Computed values

Sb2POCl in P4/nmm by DFT-PBEsol → calculated band gap 0.00 eV